Computed values

monoclinic La4Cu2ZnMoO12 [C2/m, no. 12]
functional: HSE
highest Cu on-site moment magnitude within atom-centered spheres: 0.67 μ_B